Simulation summary

a NbTe2(20-1)/Sr3SiO(100) junction was studied in r2SCAN+rVV10 (remark: this method failed a lab check: work of separation), where its work of separation (WoS) equals 0.97 J m⁻². a CuSe2(101)/TiO2(110) (P4_2/mnm) junction was studied in r2SCAN+rVV10 (remark: this method failed a lab check: work of separation), where its work of separation (WoS) equals 0.33 J m⁻². Within r2SCAN+rVV10, an Ag3Sn(100)/InN(10-10) junction (remark: this method failed a lab check: work of separation) is found to have a work of separation (WoS) of 1.57 J m⁻². Within r2SCAN+rVV10, a MgPd(111)/PtIn2(111) junction is found to have a work of separation (WoS) of 3.11 J m⁻², a minimum atom–atom distance between film and substrate of 2.75 Å and a contact potential difference V_CPD of 0.13 eV. Sb(0001)/CuAl2-type Mo2B(101) was studied in r2SCAN+rVV10, where its interfacial cleavage energy equals 1.83 J m⁻², its effective work of adhesion min(W_sep, 2γ_metal) equals 0.60 J m⁻², its Young–Dupré contact angle equals 0 degrees and its interfacial separation equals 1.92 Å. Within r2SCAN+rVV10, Fm-3m La(111) on Pmn21 Cu2CdGeS4(010) (remark: this method failed a lab check: work of separation) is found to have a work of separation (WoS) of 2.88 J m⁻². Within r2SCAN+rVV10, Pb(111) on ScN(001) (rock salt structure) (remark: this method failed its lab check) is found to have an interfacial cleavage energy of 0.66 J m⁻², an effective work of adhesion min(W_sep, 2γ_metal) of 0.66 J m⁻² and a Young–Dupré contact angle of 65 degrees. Pnma CsPbBr3(010) on C2/m Al2O3(100) was studied in r2SCAN+rVV10, where its work of separation (WoS) equals 0.42 J m⁻², its minimum atom–atom distance between film and substrate equals 2.78 Å and its interface dipole equals 0.71 eV.